Calculated properties

| formula | case | method | remark | nitrogen 1s ionisation energy referred to the adsorbate-free surface's vacuum level after calibration against a single measured line [eV] |
|---|---|---|---|---|
| hydroxylated α-cristobalite SiO2(101) (single silanols, 4.9 OH/nm²) | N atom (in Cl2H3HfN2; bonded to 2 H, N and Hf) of the adsorbed product of the step O-HfCl3* + N2H4 → O-HfCl2(NHNH2)* + HCl (earlier: HfCl4 binds at O-H and loses Cl as HCl), surface coverage 0.61 nm⁻² | r2SCAN ΔSCF on r2SCAN+rVV10 geometries | its lab check passed, but had no case like this; the product may have lower forms | 406.65 |